Computed values

Compound; Symmetry; Case; Method; Remark; Surface energy per unit area [J m-2]
trigonal PdNiIn3; P-3m1; (11-20)-oriented surface, 4.4 Å thin film; r2SCAN; -; 0.96
trigonal Nb4V2Mo3; P-3m1; (0001)-oriented surface, 16.3 Å thin film; PET-OMAD-S (machine-learned potential); -; 3.03
tetragonal HfFe4Ge6; I-42m; (001)-oriented surface, 8.6 Å thin film; LDA; doubtful: it includes the strain energy of another functional's geometry; 2.38
monoclinic AcHO2; P21; (100)-oriented surface, 4.2 Å thin film; optB86b-vdW; doubtful: it includes the strain energy of another functional's geometry; 0.66
RhAs2; P21/c; (001) surface, 11.2 Å film; MS2; doubtful: it includes the strain energy of another functional's geometry; 1.26
monoclinic Ru3Pt2Ni; Cm; (010)-oriented surface, 6.8 Å thin film; r2SCAN; doubtful; 2.61
orthorhombic Rb2NiSb2; Cmcm; (100)-oriented surface, 7.3 Å thin film; PBEsol+U; doubtful: it includes the strain energy of another functional's geometry; 0.16
rhombohedral In2AuCoSb2; R-3m; (11-20)-oriented surface, 6.7 Å thin film; PBEsol; -; 0.77